Calculated properties

According to r2SCAN meta-GGA, RbBF4(211) [Pnma] has a surface energy σ of 0.19 J m-2.
According to r²SCAN+rVV10, CrNb3Se8 [P-3m1] has a calculated density of 6.02 g/cm³, an energy above the convex hull of competing phases of 39 meV per atom, a cohesive energy of 4.70 eV per atom and a total DOS at the Fermi energy of 0.39 per eV per atom.
According to r2SCAN meta-GGA, BaSrCu2S3 [P2_12_12_1] has a magnetic moment per atom of 0.00 μ_B/atom.
At the r²SCAN+rVV10 level, Be2SiSe4(110) [I-4] shows a surface energy σ of 0.90 J m-2.
At the AFQMC on cohesion (against r²SCAN+rVV10) level, KAlSiSe4 [I222] shows an AFQMC correction to the cohesive energy of -0.06 eV per atom.
According to r²SCAN+U, Ni2Hf2Ti3O12 [Pc] has a theoretical E_gap of 2.91 eV.
As measured, MoB2 (P6/mmm) has a formation enthalpy of -96.2 kJ/mol (hexagonal, 298 K). At the r2SCAN meta-GGA level, AlB2-type MoB2 shows a formation energy per atom of -0.27 eV per atom.
According to r2SCAN meta-GGA, Zr2GeO6 [P2/c] has a calculated density of 6.00 g/cm³ and a cohesive energy of 6.66 eV per atom.
At the r2SCAN meta-GGA level, ScZrO2 [R-3m] shows a formation energy per atom of -2.96 eV per atom.
According to r²SCAN+rVV10, Ru3Bi5 [P2_1/m] has a calculated density of 10.66 g/cm³.
At the r²SCAN+U level, LiCoBr2F [Amm2] shows a calculated density of 4.10 g/cm³ and an energy above the convex hull of competing phases of 255 meV per atom.
At the r2SCAN meta-GGA level, NbB [I4_1/amd] (plane: (0 0 1), along: 1 0 0) shows a τ_ideal on (001) along [100] of 35.1 GPa and a shear strain at peak stress of 25 %.
At the r2SCAN meta-GGA level, Ce3EuErN5 [Cm] shows a formation energy per atom of -1.68 eV per atom.
According to r²SCAN+rVV10, As2TeSeS(110) [Cc] has a surface energy σ of 0.39 J m-2.
According to HSEsol, Hg3AuSi2OF13 [P1] has a formation energy per atom of -2.21 eV per atom.
According to r2SCAN meta-GGA, Zr2Mn3Be14 [R-3m] (no spin) has a volume per atom of 10.2 A^3/atom.
According to r²SCAN+rVV10, AgZn2InS4 [P3m1] has a magnetic moment per atom of 0.00 μ_B/atom.
At the r2SCAN meta-GGA level, Au7Sn2C [P-1] shows a calculated density of 13.96 g/cm³, an energy above the convex hull of competing phases of 38 meV per atom, a cohesive energy of 3.82 eV per atom and a total DOS at the Fermi energy of 0.28 per eV per atom.
According to r²SCAN+rVV10, CoPt2Te4 [P-3m1] has a calculated density of 9.82 g/cm³, an energy above the convex hull of competing phases of 51 meV per atom, a cohesive energy of 4.21 eV per atom and a total DOS at the Fermi energy of 0.32 per eV per atom.
According to r2SCAN meta-GGA, ScRhW3O12(11-26) [R-3] has a surface energy σ of 0.69 J m-2.
According to r2SCAN meta-GGA, ErFeZn2 [C2] (remark: 4f moments left out; the magnetic order is undecided) has a magnetic moment per atom of 0.14 μ_B/atom.
At the r²SCAN+U level, CaSmNiFeO6 [P-1] (remark: 4f levels left out) shows a theoretical E_gap of 0.00 eV.
At the r²SCAN+rVV10 level, AlSn2Se5F [P2/m] shows a volume per atom of 24.2 A^3/atom.
According to r²SCAN+U, FeAlRh2O6 [P-6m2] has an energy change from FM to the most stable non-FM ordering of -303 meV per magnetic atom.
At the r2SCAN meta-GGA level, CuHfF2 [P-4] shows a formation energy per atom of -2.49 eV per atom.
According to r²SCAN+rVV10, Cu5Te2F [P2_1/c] has a largest atomic magnetic moment of 0.65 Bohr magnetons, a J_s of 0.00 T, an absolute value of the spin polarization at E_F of 0.00 % and an energy change from FM to the most stable non-FM ordering of -23 meV per magnetic atom.
At the r2SCAN meta-GGA level, Zr6O2N(102) [Pnnm] shows a workfunction of 2.99 eV.
At the r2SCAN meta-GGA level, Cm6NiTe2 [P-62m] shows a calculated density of 11.82 g/cm³, an energy above the convex hull of competing phases of 25 meV per atom, a cohesive energy of 4.25 eV per atom and a total DOS at the Fermi energy of 0.67 per eV per atom.
According to r2SCAN meta-GGA, CrHf3N5 [Cm] has a calculated density of 10.05 g/cm³, an energy above the convex hull of competing phases of 53 meV per atom and a cohesive energy of 6.77 eV per atom.
According to r2SCAN meta-GGA, CaNb2S6 [P1] has a largest atomic magnetic moment of 0.39 Bohr magnetons, a J_s of 0.00 T, an absolute value of the spin polarization at E_F of 0.00 % and an energy change from FM to the most stable non-FM ordering of -15 meV per magnetic atom.
At the r2SCAN meta-GGA level, La5Ta2O12(11-2) [C2/m] shows a valence band maximum below the vacuum level of 2.33 eV.
At the r²SCAN+rVV10 level, the (0001) surface of LiZnIn3Bi4 [P3m1] shows a surface energy σ of 0.34 J m-2.